When CaBiO2Br (I4mm) is calculated with r²SCAN+rVV10, the hole mass in the heaviest direction is 6.98 mₑ, the density-of-states mass of the holes is 8.32 mₑ, the holes' distance to the next band at their edge is 0.87 eV and the holes' least distance to the next band, among the states near their edge is 0.39 eV. When Sr(OH)2·H2O (Cm) is calculated with r²SCAN+rVV10, the hole mass in the heaviest direction is 15.56 mₑ, the density-of-states mass of the holes is 11.88 mₑ, the holes' distance to the next band at their edge is 0.20 eV and the holes' least distance to the next band, among the states near their edge is 0.01 eV. We ran r²SCAN+D4 on HfMoO4(SeO3) (P1) and found that its hole mass in the heaviest direction is 13.93 mₑ, its density-of-states mass of the holes is 6.37 mₑ, its holes' distance to the next band at their edge is 0.28 eV and its holes' least distance to the next band, among the states near their edge is 0.18 eV. We ran r²SCAN+rVV10 on Sr2BN2I (P-6m2) (remark: or more) and found that its hole mass in the heaviest direction is 50 mₑ. We ran DFT (r2SCAN) on NaCr5Se8 (C2/m) and found that its hole mass in the heaviest direction is 10.9 mₑ, its density-of-states mass of the holes is 1.78 mₑ, its holes' distance to the next band at their edge is 0.06 eV and its holes' least distance to the next band, among the states near their edge is 0.03 eV. We ran DFT (r2SCAN) on LuScF6 (lutetium scandium fluoride) (Fm-3m) and found that its hole mass in the heaviest direction is 10.98 mₑ, its density-of-states mass of the holes is 28.86 mₑ, its holes' distance to the next band at their edge is 0.00 eV and its holes' least distance to the next band, among the states near their edge is 0.00 eV.